DFT results

| formula | method | anneal-induced dopant drive-in [nm] | sheet rho [Ω/sq] | doping profile steepness at the junction [nm/decade] | active dopant conc. (surface) [10¹⁹ cm⁻³] |
|---|---|---|---|---|---|
| post-anneal Si (20 nm layer with [P] = 1×10²¹ cm⁻³, substrate [B] = 4×10¹⁸ cm⁻³, T = 1250 °C, t = 0.008 s) | VASP (r²SCAN) with the Fermi model | 22.7 | 156 | 2.05 | 33.8 |